First-principles data

- Sr2ZnMoO6 in I4/m, Nb on Mo's site, in the growth that favours it most: r2SCAN with HSE06 band edges formation energy with the Fermi level at midgap 0.36 eV
- BaHfN2 in P4/nmm, S on N's site, site 2c at 0.25 0.25 0.68, in the growth that favours it most: r2SCAN with HSE06 band edges (remark: further charges may be stable) formation energy with the Fermi level at midgap 0.82 eV
- double perovskite Ba$_2$YTaO$_6$ in #225, Ba antisite on the Y site (Ba$_{Y}$), defect formation energy minimized over growth conditions: r2SCAN with HSE06 band edges (remark: further charges may be stable; The perfect crystal gains by a distortion that a defect or a carrier set off in another calculation, so it is probably unstable at 0 K, and these numbers are for the undistorted form) formation energy with the Fermi level at midgap 0.50 eV
- BaBiSbO6 in P-31c, Sb on Bi's site, in equilibrium with the phases into which the crystal would decompose: r2SCAN with HSE06 band edges formation energy with the Fermi level at midgap 0.03 eV
- Ba$_2$LaNbO$_6$ in #12, Cr dopant on a Nb site (Cr$_{Nb}$), defect formation energy minimized over growth conditions: r2SCAN with HSE06 band edges formation energy with the Fermi level at midgap 1.35 eV
- Tm$_6$UO$_{12}$ in #148, Nb dopant on a U site (Nb$_{U}$), defect formation energy minimized over growth conditions: r2SCAN with HSE06 band edges formation energy with the Fermi level at midgap 0.43 eV
- Ag2TiF6 in P42/mnm, O on F's site, site 8j at 0.32 0.32 0.37, in the growth that favours it most: r2SCAN with HSE06 band edges (remark: further charges may be stable) formation energy with the Fermi level at midgap 0.90 eV
- Al$_4$SnO$_7$ in #31, vanadium dopant on an Al site, Wyckoff position 4b at (0.24, 0.67, 0.01), most favourable chemical potential limit for the defect: r2SCAN with HSE06 band edges formation energy with the Fermi level at midgap 0.69 eV